With B3LYP-D4/C-PCM, we obtain for the fourth transition state in the aqueous cleavage of the Si-N bond of Si(NH2)2F-NHSiH3 (a cluster model of silicon nitride) by HCl (3 further explicit waters, etchant at 1 mol/L, its parts already together, associative path; at this point: Si-Cl forms) a Si-N distance (bond to the leaving group) of 2.002 Å, a magnitude of the imaginary frequency of 89 cm-1, a Si-Cl distance (forming bond) of 2.771 Å and an angle between the forming bond and the bond to the leaving group of 83 degrees.
Calculations on V_O in a-InGaZnO4 (cooling rate 3 K/ps) (3-site average, local environment of the O site: 3 In) with HSE06 (remark: a learned potential made the glass; not checked against measurements) yield a lowest single-hop barrier (charge +2, the vacancy moves) of 0.40 eV.
With r2SCAN, we obtain for the O-site Cl dopant in amorphous InGaZnO (In/Ga/Zn = 1/1/2) (O site, host d(O–Zn) = 1.93, 2.01, 2.11 Å and d(O–In) = 2.08 Å, E_F = E_CBM, μ = ½E(Cl2) and ½E(O2)) (remark: a learned potential made the glass; not checked against measurements; one site in one model) a formation energy (charge +1) of 0.95 eV.
Calculations on a free pair of neutral sodium and lead atoms (lowest state found, V(r)/(Z_1Z_2e²/4πε_0r)) with scalar-relativistic r²SCAN (remark: not checked against measurements) yield a screening function (0.25 Å apart) of 0.166, a screening function (0.3 Å apart) of 0.128, a screening function (0.35 Å apart) of 0.101, a screening function (0.4 Å apart) of 0.0810, a screening function (0.45 Å apart) of 0.0654 and a screening function (0.5 Å apart) of 0.0530.